Calculated properties

Ti₆C in P3̄1m, trigonal, (101̄0)-oriented surface | r²SCAN | surface energy γ 1.8 J/m^2
CdSbAs in P3m1, trigonal, (011̄1)-oriented surface | r²SCAN+rVV10 | surface energy γ 0.5 J/m^2
ZnTi₃N₂ in P6₃/mmc, hexagonal, (0001)-oriented surface | r²SCAN | surface energy γ 1.9 J/m^2
ZrP₂S₇ in Fddd, orthorhombic, (101)-oriented surface | r²SCAN+rVV10 | surface energy γ 0.3 J/m^2